Computed values

CrSeI (P21/m), sheet, 1 layer by r2SCAN => reciprocal of the direction-averaged inverse hole effective mass 1.225 m₀, largest on-site spin moment 3.221 μ_B
Na2HgSnSe4 (I-4) by r2SCAN+D3(BJ) => reciprocal of the direction-averaged inverse hole effective mass 0.567 m₀
Ga6Se5S (Cm), sheet, 2 layers by rVV10 (remark: doubtful) => reciprocal of the direction-averaged inverse hole effective mass 2.304 m₀
La2PbI2 (P-3m1) by LDA (remark: doubtful: the gap is so narrow that the bands may be inverted) => reciprocal of the direction-averaged inverse hole effective mass 0.650 m₀
Zn₂CdIn₃P₃Se₃ (Cm, no. 8) by PBEsol => reciprocal of the direction-averaged inverse hole effective mass 0.150 m₀, Hill-averaged shear modulus G_H 27.32 GPa, VRH-averaged elastic modulus E 71.60 GPa, Γ-point frequency of the computational cell's topmost phonon branch 350.6 cm⁻¹, ΔE_mix vs. R3m CdInPSe and R3m ZnInPSe -2.258 meV per atom, isotropic Poisson ratio (VRH) 0.310
CsKIn2F6 (R3) by N12 => reciprocal of the direction-averaged inverse hole effective mass 1.968 m₀, ΔE_mix vs. R3̄ KInF₃ and R3̄ CsInF₃ 8.089 meV per atom
InGaAl₂Se₆ (Cm, no. 8) by r2SCAN+D3(BJ) (remark: doubtful) => reciprocal of the direction-averaged inverse hole effective mass 0.763 m₀
Sc3BiS6 (P21/m) by r2SCAN => reciprocal of the direction-averaged inverse hole effective mass 0.762 m₀
HfS₂Cl₂ (C2/m, no. 12) by vdW-DF3-opt2 => reciprocal of the direction-averaged inverse hole effective mass 2.573 m₀
CuAgAl₂S₂Te₂ (P1, no. 1) by PBEsol => reciprocal of the direction-averaged inverse hole effective mass 0.343 m₀, Hill-averaged shear modulus G_H 24.05 GPa, VRH-averaged elastic modulus E 64.25 GPa, Γ-point frequency of the computational cell's topmost phonon branch 414.0 cm⁻¹, ΔE_mix vs. Cc CuAlSTe and Cc AgAlSTe 6.361 meV per atom, isotropic Poisson ratio (VRH) 0.336
Cd₂Zn₂Se₃Te (R3m, no. 160) by vdW-DF3-opt2 (remark: doubtful: the gap is so narrow that the bands may be inverted) => reciprocal of the direction-averaged inverse hole effective mass 0.126 m₀
RbLi₂AcBiSb (C2/m, no. 12) by PBEsol => reciprocal of the direction-averaged inverse hole effective mass 0.228 m₀, Hill-averaged shear modulus G_H 18.61 GPa, VRH-averaged elastic modulus E 44.27 GPa, Γ-point frequency of the computational cell's topmost phonon branch 346.1 cm⁻¹, ΔE_mix vs. P3̄m1 RbLi₂AcBi₂ and P3̄m1 RbLi₂AcSb₂ 0.818 meV per atom, isotropic Poisson ratio (VRH) 0.190